Simulation summary

r2SCAN+SOC predicts that Al₂Pt₃La(110) (space group Cmcm, No. 63) (19.0-Å-thick slab) has a work function Φ of 3.72 eV.
PET-OMat-S (machine-learned potential) gives Fe2Pd3Ni7 (space group Cmmm) a Hill-averaged shear modulus GH of 75.56 GPa, an E_Hill of 192.2 GPa, a maximum zone-centre phonon frequency ω_max of the modelled cell of 273.5 cm-1, an energy of mixing ΔE_mix (reference states: Fe₅Ni₇ and Pd₅Ni₇, both in space group Cmmm) of -36.16 meV/atom, a ν_VRH of 0.272 and a vL (polycrystal) of 5.018 km/s.
GGA-PBEsol gives zircon-type VYbO₄(100) (7.0-Å-thick slab) (remark: 4f levels left out; 4f moments left out) a largest single-site spin moment (m_max) of 0.000 Bohr magnetons.
PET-OMAD-S+D3(BJ) (machine-learned potential) gives Zn₂HgMgCd₄Te₈ (space group Imm2, No. 44) an incompressibility of 45 GPa.
AM05 gives BaZnAl2 (space group R-3m) a computed band gap of 0.00 eV.
PET-MAD-S 1.6+D3(BJ) (machine-learned potential) gives NbMg₂As₃ (space group Cmc2₁, No. 36) a cell volume per atom of 23.5 A^3/atom.
optPBE-vdW gives NiK₂Cs₂O₄ (space group Cm, No. 8) (remark: doubtful: it includes the strain energy of another functional's geometry) an energy of mixing ΔE_mix (reference states: Cs₄NiO₄ and K₄NiO₄, both in space group C2/m) of 30.57 meV/atom.
r²SCAN gives ScAsTe(100) (space group P4/nmm, No. 129) (7.8-Å-thick slab) an avg. NN distance rNN of 2.732 Å, a slab thickness between the outermost nuclei of 7.219 Å and a shortest interatomic distance of 2.560 Å.
MACE-MPA-0 (machine-learned potential) gives the point defect Ge_{C} (next to 3 Cr and 3 Ti) in Cr₃TiC₂Si₂ (space group P3m1, No. 156) (on 1 of 8 sublattice sites) a ΔE_sub of 3.30 eV.
r2SCAN+rVV10 gives Sn substituting for Ta in TiTa2Mo (space group Immm) (1 in 18) (remark: doubtful: it includes the strain energy of another functional's geometry) a ΔE_sub of -0.26 eV.
HISS gives Na₂K₃RbAs₂(112̄0) (space group P3m1, No. 156) (8.0-Å-thick slab) a computed band gap of 0.39 eV.
optB88-vdW gives Sb substituting for Nb in A15 Nb3Ge (space group Pm-3n) (1 in 24) (remark: doubtful: it includes the strain energy of another functional's geometry) a ΔE_sub of 0.64 eV.